Simulation summary

r²SCAN run on monoclinic Ag3 Cr1 O4 (C2) finished: formation energy from the elements = -0.91 eV atom⁻¹
r²SCAN run on monoclinic Cu4 Pb9 S2 Se9 (C2/m) finished: formation energy from the elements = -0.51 eV atom⁻¹
r²SCAN+rVV10 run on tetragonal Nd3 S4 (I-42d) finished: formation energy from the elements = -2.38 eV atom⁻¹ [measured: Nd3 S4 (I-43d): formation enthalpy = -2.4 eV/atom (298 K)]
r²SCAN+rVV10 run on Ag2ZnSnS4 (Pc) finished: formation energy from the elements = -0.48 eV atom⁻¹
r²SCAN run on monoclinic La3 Lu1 O13 Si3 Sr1 (P21) finished: formation energy from the elements = -3.55 eV atom⁻¹
r²SCAN+rVV10 run on tetragonal N2 Th1 Y1 (I41/amd) finished: formation energy from the elements = -1.90 eV atom⁻¹
r²SCAN run on trigonal Fe4 Ni1 Rh1 (P3m1) finished: formation energy from the elements = -0.09 eV atom⁻¹
r²SCAN run on trigonal Ge1 Mg2 S3 (P-3m1) finished: formation energy from the elements = -1.12 eV atom⁻¹
r²SCAN run on tetragonal Hg1 Mg4 S5 (I4/m) finished: formation energy from the elements = -1.32 eV atom⁻¹
r²SCAN run on InGa3O6 (R-3) finished: formation energy from the elements = -1.96 eV atom⁻¹
r²SCAN run on tetragonal Pb1 Pt1 Ti6 (P-4m2) finished: formation energy from the elements = -0.42 eV atom⁻¹
r²SCAN run on tetragonal Be1 O4 Se1 (I-4) finished: formation energy from the elements = -1.43 eV atom⁻¹ [measured: Be1 O4 Se1 (phase not stated): formation enthalpy = -890.36 kJ/mol (298.15 K)]
r²SCAN run on monoclinic Ge1 Si3 Ti4 (P21/m) finished: formation energy from the elements = -0.75 eV atom⁻¹
r²SCAN run on hexagonal Mo3 N14 W4 Zn4 (P-6m2) finished: formation energy from the elements = -0.40 eV atom⁻¹
r²SCAN run on RbSnBi (C2221) finished: formation energy from the elements = -0.34 eV atom⁻¹
r²SCAN run on monoclinic Al1 B1 Mg1 O4 (C2/m) finished: formation energy from the elements = -2.80 eV atom⁻¹
r²SCAN run on hexagonal Hf5 Ti1 Zr3 (P-62m) finished: formation energy from the elements = 0.07 eV atom⁻¹
r²SCAN run on tetragonal Ba4 Sn1 (P4/nbm) finished: formation energy from the elements = -0.36 eV atom⁻¹
r²SCAN run on In4Al3P7 (I-4m2) finished: formation energy from the elements = -0.52 eV atom⁻¹
r²SCAN run on tetragonal In2S3 finished: formation energy from the elements = -0.77 eV atom⁻¹ [measured: formation enthalpy = -85 kcal/mol, or -0.737 eV/atom (298 K)]
r²SCAN run on rhombohedral Au7 Ga3 In1 O14 Rh3 (R3) finished: formation energy from the elements = -1.02 eV atom⁻¹
r²SCAN+rVV10 run on triclinic Al3 Co1 O24 W4 Y4 (P1) finished: formation energy from the elements = -3.02 eV atom⁻¹
r²SCANh run on monoclinic Cs3 Ge3 Hf2 Lu1 O16 Te1 (Cm) finished: formation energy from the elements = -2.46 eV atom⁻¹
r²SCAN+rVV10 run on As4S3 (P63mc) finished: formation energy from the elements = -0.08 eV atom⁻¹